Calculations on an Os atom occupying a Ru lattice site (OsRu) in ruthenium monosilicide (Pm-3m) with r2SCAN (remark: not checked against measurements) yield a solution energy (against bulk Os and bulk Ru) of 0.61 eV.
Calculations on solute Ga atoms in trimolybdenum silicide (Pm-3n) (rich limits from the elemental reference phases or the onset of spontaneous vacancy formation, neglecting secondary compound phases) with RPBE on r2SCAN geometries (remark: the same calculation in r2SCAN missed its lab check; this route is in doubt) yield an equilibrium activation energy of diffusion by Mo vacancies, from its most stable site (Mo-rich) of 6.00 eV and an equilibrium activation energy of diffusion by Mo vacancies, from its most stable site (Si-rich) of 3.97 eV.
Calculations on the gas-phase ligand exchange AlF3 + SiH(CH3)3 → AlHF2 + SiF(CH3)3 with transition-state theory with Eckart tunneling on ωB97M-V//ωB97X-D3(BJ) (remark: not checked against measurements) yield a log10 of the reaction probability per collision (100 °C, high-pressure limit) of -6.2, a log10 of the reaction probability per collision (200 °C, high-pressure limit) of -5.9, a log10 of the reaction probability per collision (300 °C, high-pressure limit) of -5.8 and a log10 of the reaction probability per collision (400 °C, high-pressure limit) of -5.6.
With RPBE//rev-vdW-DF2, we obtain for SiBrCH3 adsorbed on silicon-terminated ZrSi2(021) (lattice axes c < a < b) (remark: the same calculation in rev-vdW-DF2 missed its lab check) a formation energy (against CH4(g), SiH4(g), HBr(g) and H2(g)) of -0.76 eV.
Calculations on an ordered monolayer of the thiol C12H26S (R-SH → RS* + H*, R = dodecyl, H* on a surface anion) on pristine (100) face of MgO (4.55 molecules/nm², 2 per cell) with rev-vdW-DF2 (remark: this kind of calculation missed its lab check; such changes were mostly too negative; protons moved, so the layer isn't quite the equation's product) yield a change in work function on coating (the step in the vacuum level, with no band bending) of 0.51 eV.
With optB86b-vdW on r2SCAN geometries, we obtain for vacancy-mediated Zn diffusion in zirconium (P6_3/mmc) (Zr-site substitutional–vacancy pair, vacancy also on the Zr site) (remark: the same calculation in r2SCAN missed its lab check on differences between solutes) an activation energy of diffusion with equilibrium vacancies of 2.96 eV and an activation energy of diffusion at a fixed vacancy concentration of 0.80 eV.
Calculations on the reaction O-H* + GeCl4 + NH3 → O-GeCl3* + NH3·HCl (first ligand exchange) on OH-terminated α-cristobalite SiO2(101) with 4.9 OH nm⁻² as single silanols (cell area 1.63 nm²) with RPBE//r2SCAN+rVV10 (remark: not checked against measurements) yield a co-adsorption energy of both molecules before reaction (negative if bound) of -0.15 eV and a reaction energy (from the separated reactants to the adsorbed products, before desorption) of -0.23 eV.
Calculations on an H atom (neighbours In at 1.87 Å (which has 5 O), In at 2.06 Å (4 O); nearest O at 2.58 and 2.61 Å) at an O vacancy holding one H (charge -1; as H on metal; the missing O was bonded to 3 In and 1 Zn; nearest metals In at 1.8 Å, In at 2.1 Å, Zn at 2.2 Å, In at 2.3 Å and Ga at 3.2 Å) in amorphous In-Ga-Zn oxide (In:Ga:Zn = 2:1:1) with LAK on r2SCAN geometries (remark: such values missed their lab check, which had only other elements; a learned potential made the glass; it may ionize in a larger cell; metals trap two of the electrons, and in HSE06 such forms are almost never as stable as charge +1) yield a quadrupole coupling C_Q of ²H of 0.039 MHz and a field-gradient asymmetry η of 0.47.
With ωB97M-V//r2SCAN+rVV10, we obtain for the reaction Cu* + Cl* + iPrOH(g) → Cu(OiPr)* + HCl(g) at a top Cu atom (originally bonded to 3 Cl) on (110)-oriented CuCl surface (1.60 nm² supercell) (remark: not checked against measurements; the whole slab distorted, so it may not be the real surface) a reaction energy of the ligand's uptake of 0.81 eV.
With HSE06 on r2SCAN geometries, we obtain for an O atom (bonded to 2 In and 2 Zn; 3.18 Å from the defect) at two interstitial H from a split H2 (charge 0; as one H on metal and a hydroxyl; the metals nearest to either H are Zn at 1.6 Å, Zn at 2.3 Å, Zn at 2.4 Å, Zn at 2.4 Å and Zn at 2.6 Å) in amorphous In-Zn-O with In:Zn = 1:3 (remark: such values missed their lab check; a learned potential made the glass) a quadrupole coupling C_Q of ¹⁷O of -2.31 MHz.
Calculations on interstitial N2 in amorphous Ga-Zn-O (Ga:Zn = 1:1) (next to a void, where at charge 0 it settles as molecular N2, one N forming a 2.42 Å bond to Zn and the other lacking metal bonds, Fermi level at the bottom of the conduction band, N2 gas as the reference state) with HSE06 (remark: a learned potential made the glass; not checked against measurements; without dispersion; one site in one model) yield a formation energy (charge 0) of 0.96 eV.
Calculations on an interstitial Cu atom (Cu_i) in elemental silicon (charge 0, spin 1/2, about Td symmetry, nucleus: Si with 4 Si at 2.36 to 2.39 Å and 1 Cu at 2.71 Å, 2.71 Å from the atom with the most spin, mean of 6 alike) with HSE06 (remark: probably depends on the cell's size) yield a net spin on the atom (in its Voronoi cell) of 0.010 electrons, a net s spin on the atom (in its PAW sphere) of 0.002 electrons, a net p spin on the atom (in its PAW sphere) of -0.001 electrons and a net d spin on the atom (in its PAW sphere) of 0.002 electrons.
With DD-PBE0 on HSE06 geometries, we obtain for the Sc–Ta complex (ScHf–TaHf) in hafnium zirconate (Pc) (polar orthorhombic phase, Hf and Zr in alternate (001) planes, charge +1, spin 1/2, about C1 symmetry, nucleus: Hf with 7 O at 2.04 to 2.25 Å, 2.25 Å from the atom with the most spin) a net spin on the atom (in its Voronoi cell) of -0.012 electrons.
Calculations on vacancy-mediated W diffusion in rhodium monosilicide (Pnma) (at a Rh lattice site with a paired Rh vacancy, cell axes ordered b < a < c) with r2SCAN yield a Bader charge of W (at the transition state) of 0.37 e, a magnetic moment of W (at the transition state) of 0.23 μB, a relaxation volume (at the transition state) of 3.0 Å³, a shortest W-Si distance (at the transition state) of 2.47 Å and a shortest W-Rh distance (at the transition state) of 2.81 Å.
With rev-vdW-DF2//r2SCAN+rVV10, we obtain for the reaction O-SnCl3* + H2O → O-SnCl2(OH)* + HCl (co-reactant's ligand exchange; following O-H* + SnCl4 → O-SnCl3* + HCl; the grafted Sn is bonded to one O and one OH of the surface) on a-InGaZnO4 slab with a surface OH concentration of 6.9 per nm² (cell area 1.16 nm²) (remark: r2SCAN+rVV10 missed its lab check on barriers; a higher saddle may lie on the way; no saddle was found; one patch of a glass that a learned potential made; other bonds change too) an activation barrier (from the adsorbed state) of 1.26 eV.
With r2SCAN with HSE06 band edges, we obtain for a Re atom occupying an Al lattice site (ReAl) in B3 aluminum monophosphide (under the most favourable growth conditions for the dopant, Δμ_Re = -0.13 eV and Δμ_Al = -0.83 eV relative to the elemental phases) (remark: not checked against measurements) a formation energy with Fermi level at valence band top (charge +3) of 1.83 eV, a formation energy with Fermi level at valence band top (charge +2) of 1.21 eV, a formation energy with Fermi level at valence band top (charge +1) of 1.69 eV, a formation energy with Fermi level at valence band top (charge 0) of 2.72 eV, a formation energy with Fermi level at valence band top (charge -1) of 5.04 eV and a formation energy with Fermi level at valence band top (charge -2) of 7.99 eV.
Calculations on a Sc atom occupying a Ce lattice site (ScCe) in fluorite ceric oxide (net magnetization 1 μB (q = 0), 0 μB (q = -1)) with r2SCAN + one-dimensional multiphonon theory with HSE06 coupling (remark: such values missed their lab check badly, and real capture can be far faster) yield a direct multiphonon capture cross-section at 300 K (electron capture at charge 0) of 7.2e-19 cm².
Calculations on the recoil ejection of H from the surface of InP(100)-(2×2), ending in P dimers with one H each (T = 0 K, cell area A = 1.39 nm², outward recoil ⊥ surface, outermost H bound to 1 surface P) with r2SCAN molecular dynamics (remark: not checked against measurements; from the kinematics of one elastic head-on hit from behind, so not a sputtering threshold) yield a minimum He ion energy to give the threshold recoil of 5.35 eV, a minimum Ne ion energy to give the threshold recoil of 19.0 eV, a minimum Ar ion energy to give the threshold recoil of 35.8 eV, a minimum Kr ion energy to give the threshold recoil of 73.2 eV, a minimum Xe ion energy to give the threshold recoil of 114 eV and a minimum electron energy to give the threshold recoil of 1.58 keV.
Calculations on a ferroelectric o-phase (Pca21) Hf0.5Zr0.5O2 (111) layer between two grounded Ru (0001) contacts (6 cation planes thick, ordered alloy, hcp Ru strained to fit the film, abrupt single-domain model, polarization counted from cubic fluorite, with Mo in place of all the outermost cations and 1 O added for each outermost cation at its top interface, polarized toward the top interface, planes counted from the interface that the polarization points away from) with r2SCAN+rVV10 (remark: not checked against measurements; the film became distorted at an interface) yield a mean cation Bader charge in cation plane 1 of 2.58 e, a mean cation Bader charge in cation plane 2 of 2.67 e, a mean cation Bader charge in cation plane 3 of 2.67 e, a mean cation Bader charge in cation plane 4 of 2.67 e, a mean cation Bader charge in cation plane 5 of 2.67 e and a mean cation Bader charge in cation plane 6 of 2.17 e.
Calculations on interstitial Al in alpha-Al2O3 (R-3c) (net spin 1 μB at charge +2 and 0 μB at charge +1) with r2SCAN (remark: one charge is never the lowest (negative U); such energies were too low in their lab check) yield a vertical photoionization energy (electron release from charge +1) of 3.45 eV, a vertical emission energy if radiative (hole capture at charge +1) of 3.70 eV and a vertical photoionization energy (hole release from charge +2) of 7.12 eV.
With PBEsol ΔSCF on r2SCAN+rVV10 geometries, we obtain for a C atom (bonded to 3 H and C; one of 9 alike) of intact adsorbed Ta(NtBu)(NEt2)3 on adsorbate-free Ir (111) facet (coverage = 0.63/nm2) (remark: its lab check passed, but had no case like this; a charge-transfer final state, so the main line may lie higher) a core-level C 1s binding energy (from the Fermi level, calibrated to one measured line) of 284.74 eV.
With r2SCAN, we obtain for an O vacancy near the interface of SiO2 on Si0.5Ge0.5(001) strained to Si (0.9 Å into the Si0.5Ge0.5 from interface 1, total charge 0, reaction: Si-Si + H2O → Si-OH + H-Si) (remark: one path at one site in one model; the bonds that change differ from those named; not checked against measurements) an energy of the transition state relative to the neutral site alone and H2O in the gas of 0.22 eV and an energy of the final state relative to the neutral site alone and H2O in the gas of -1.30 eV.
With RPBE//rev-vdW-DF2, we obtain for the formation of IrCl(CO)2* and CO* from IrCl(CO)3* on the Al/Ir-terminated (110) facet of IrAl already carrying 15.6 Ir adatoms per nm² (supercell area of 1.02 nm²) (remark: it may split as it lands; the barrier may be far too high, as the path may not begin at the reactant's lowest pose) an activation barrier from the adsorbed reactant of 0.46 eV.
With rev-vdW-DF2, we obtain for an ordered monolayer of the carboxylic acid C12H24O2 (R-COOH → RCOO* + H*, R = undecyl, H* on a surface anion) on bare SnO2(110) in the rutile structure (4.66 molecules/nm², 2 per cell) (remark: this kind of calculation missed its lab check; sensitive to the slab's thickness; such changes were mostly too negative; not every molecule is bonded to the surface; protons moved, so the layer isn't quite the equation's product) a change in work function on coating (the step in the vacuum level, with no band bending) of -2.08 eV.